crystal & space group & theory & result \\
\hline
Cu$_{2}$CdGeS$_{2}$Se$_{2}$ & No. 42 & r2SCAN & mean electron effective mass 0.10 electron masses \\
SnGeSeTe & No. 26 & optB86b-vdW & formation energy -0.23 eV per atom \\